Computed values

Q: What does HSE give for a (0 1 0)-oriented surface of Lu2S2Te (space group Immm) (t_film = 7.8 Å)?
A: The theoretical band-gap energy is 2.78 eV.

Task: estimate the r²SCAN result for MgHg4Zn3S8 (space group P3m1).
Answer: lattice parameter along the a axis 4.003 Å and cell length c 26.57 Å

Task: estimate the r²SCAN result for the (101) surface of Ti3Mo2Co (space group P4/mmm) (11.6 Å film).
Answer: avg. NN distance rNN 2.582 Å, film thickness measured between the outermost atomic centers 10.41 Å and shortest interatomic contact 2.521 Å

Q: What does DFT-LDA give for As(Sb) (5-fold site) in a sheet of InSb2S4F (substituted fraction x = 1/8) (remark: doubtful: it includes the strain energy of another functional's geometry)?
A: The ΔE_sub is 0.45 eV.

Task: estimate the GGA-PBEsol result for the (001) surface of MgYSc (space group P4/nmm) (13.8 Å film).
Answer: E_vac − EF 2.84 eV

Q: What does r2SCAN+rVV10 give for In(Fe) in hexagonal Fe3Sn (substituted fraction x = 1/18)?
A: The density of electronic states g(E) within roughly 0.4 eV on either side of the Fermi level is 0.529 states/eV per atom, the spin polarization P close to the Fermi level is -36.59 %, the total spin magnetic moment of the cell is 45.48 μ_B and the max. atomic spin moment ms is 2.829 μ_B.

Task: estimate the MACE-MPA-0 (machine-learned potential) result for neutral V(Pd) in NbPd4 (space group I4/m) (Nb-rich case, periodic cell with 40 atoms).
Answer: defect formation enthalpy ΔHf 1.32 eV

Q: What does BEEF-vdW give for HfZr3CN3 (space group P4mm)?
A: The density of electronic states g(E) within roughly 0.2 eV on either side of the Fermi level is 0.305 states/eV per atom.

Task: estimate the r²SCAN result for Ir2SbAsS2 (space group P2_1).
Answer: formation energy -0.62 eV/atom

Task: estimate the HSE result for a (1 0 0)-oriented surface of Mg2HfO4 (space group C2/m) (t_film = 15.8 Å).
Answer: theoretical band-gap energy 5.58 eV

Task: estimate the vdW-DF-cx result for Ge(C) in Ti2AlC MAX phase (substituted fraction x = 1/8).
Answer: density of electronic states g(E) within roughly 0.4 eV on either side of the Fermi level 0.444 states/eV per atom

Q: What does GGA-PBEsol give for Ge(P) (site 4 of 8) in Ta3Nb5P8 (space group Cm) (substituted fraction x = 1/16)?
A: The density of electronic states g(E) within roughly 0.4 eV on either side of the Fermi level is 0.334 states/eV per atom.

Task: estimate the r²SCAN result for In3N2P (space group Cmc2_1).
Answer: density of electronic states g(E) within roughly 0.4 eV on either side of the Fermi level 0.051 states/eV per atom

Task: estimate the GGA-PBEsol result for the (001) surface of BaNiGa2 (space group Cmcm) (14.1 Å film).
Answer: E_vac − EF 3.49 eV

Q: What does HSE06+D3(BJ) give for a 2D form of Hf2TaS4Se2 (space group C2/m) (3-layer stack)?
A: The density of electronic states g(E) within roughly 0.2 eV on either side of the Fermi level is 0.263 states/eV per atom.

Q: What does HISS+SOC give for a (1 0 0)-oriented surface of BaMg2As2 (space group I4/mmm) (t_film = 8.6 Å)?
A: The theoretical band-gap energy is 1.08 eV.